Calculated properties

PBE0-D3(BJ)//ωB97X-D3(BJ) run on dissociative electron attachment to gas-phase GaH2(PH3) producing GaH2⁻ and PH3 (remark: not checked against measurements) finished: thermochemical threshold energy at 0 K = -0.57 eV